| crystal | system | theory | remark | ΔH_298 with respect to the isolated reactants [kJ mol⁻¹] |
|---|---|---|---|---|
| reactant complex of the gas-phase protolysis MoO2Cl2 + (CH3)3CNH2 → MoO2((CH3)3CNH)Cl + HCl | in the singlet electronic state | r2SCAN-D4//ωB97X-D3(BJ) | not checked against measurements | -80.6 |
| the product complex of the gas-phase ligand exchange Ti(N(CH3)2)3Cp + AlH3 → TiH(N(CH3)2)2Cp + AlH2(N(CH3)2) | singlet | ωB97M-V//ωB97X-D3(BJ) | not checked against measurements | -168.7 |